Task: estimate the PBEsol+D3(BJ) result for a neutral Cs vacancy (site 3 of 3) in Cs3RbS2 (P-4m2) (24-atom cell, from the pure elements) (remark: doubtful: it includes the strain energy of another functional's geometry).
Answer: ΔEf 3.21 eV